{"formula": "Cl-doped Σ13 (431)[-111] symmetric tilt grain boundary in bcc Mo", "case": "Mo-site substitution, d = 1.4 Å from the GB plane, GB area per solute 1.01 nm²", "xc": "DFT-r2SCAN", "remark": "this method missed its lab check; the solute relaxes over 1 Å off that site", "segregation energy from a substitutional site in bulk Mo (negative if bound) [eV]": -1.49}
{"formula": "interfacial W at coincident Mo(110)/TiN(001)", "case": "substituting on the most open Mo site, one solute atom per 0.84 nm², matched at 12:10 surface cells, rotated by 26.2°, TiN strained by -1.9% and -4.1%", "xc": "DFT-r2SCAN", "remark": "not checked against measurements; an idealized interface, with no sites tried inside the TiN", "segregation energy from a substitutional site in bulk Mo (negative if bound) [eV]": 0.25}